- Mo$_{3}$P in I$\bar{4}$2m, no. 121, (001)-plane biaxial strain: -0.5%: PET-OMAD-S (machine-learned potential) strain energy E$_{s}$ 0.865 meV atom⁻¹, mean biaxial stress (tension positive) -1.960 GPa